Calculated properties

With MACE-MPA-0 (machine-learned potential), we obtain for Ru5InAl4 (P4/mmm) an elastic stiffness constant C44 of 109.8 GPa, an isotropic Poisson ratio (VRH) of 0.258, a longitudinal acoustic velocity (polycrystalline average) of 6.152 km s⁻¹, a transverse acoustic velocity v_T in polycrystalline form of 3.514 km s⁻¹ and a Debye temperature from elastic constants of 479.4 K.